DFT results

CH3Br adsorbed on Mo(321) by rev-vdW-DF2 → shortest bond from adsorbate Br to surface Mo 2.67 Å, longest C-H bond length within the adsorbate 1.10 Å, C-Br bond length within the adsorbate 2.06 Å